Formula & Symmetry & System & Theory & Remark & Highest zone-center phonon [cm-1] \\
\hline
tetragonal Ir$_2$Si$_2$Th & P4/nmm, tetragonal & +3% biaxial strain parallel to (001) & SevenNet-0 (machine-learned potential) & without LO-TO splitting & 369 \\
rhombohedral ordered HgS$_{0.6}$Se$_{0.4}$ & R3m, rhombohedral & - & Stillinger-Weber (force field) & without LO-TO splitting & 342 \\
tetragonal BaO$_2$SeZr & P4/mmm, tetragonal & - & r²SCAN & without LO-TO splitting & 334 \\
cubic FeTi & Pm-3m, cubic & +3.6% equibiaxial strain in (001), other strain components zero & GGA-PBE & without LO-TO splitting & 211 \\
rhombohedral AlN$_2$Y & R-3m, rhombohedral & - & rev-vdW-DF2 & without LO-TO splitting & 621 \\
PdNiGeSi & Pm & - & PET-OMat-S (machine-learned potential) & without LO-TO splitting & 384 \\
rhombohedral AlPbTe & R-3m, rhombohedral & - & LDA & without LO-TO splitting & 344 \\
rhombohedral InSbSe$_3$ & R3m, rhombohedral & +0.75% biaxial strain parallel to (0001) & rVV10 & without LO-TO splitting & 188 \\